Calculated properties

CdZnCl4 (P2/m), sheet, 1 layer by PBE0@PBE => CBM depth below vacuum 3.0 eV
Si2N2O, (010) slab, approx. thickness 8 Å, As instead of the outermost N by HSE06@PBE => CBM depth below vacuum 3.7 eV
ordered Sn0.5Si0.5O2 (Cmmm), (010) surface plane, t_film = 6.4 Å by PBE => CBM depth below vacuum 5.6 eV
CaMgC4 (Cm), (010) surface, 7.4 Å film by LAK => CBM depth below vacuum 3.0 eV
wurtzite AlN (P63mc), (10-10) surface plane, t_film = 8.1 Å by vdW-DF-cx => CBM depth below vacuum 3.1 eV [observed: AlN (wurtzite, P63mc): electron affinity = 1.9 eV (298 K)]
In2GaAs3 (Imm2), (100) surface plane, t_film = 8.5 Å by LDA => CBM depth below vacuum 4.4 eV
CdCl2 (R-3m), isolated sheet, 3-layer by PBEsol+D3 => CBM depth below vacuum 3.9 eV
PbAs2O6 (P-31m), (11-20) surface plane, t_film = 10.0 Å by HSE06 => CBM depth below vacuum 4.0 eV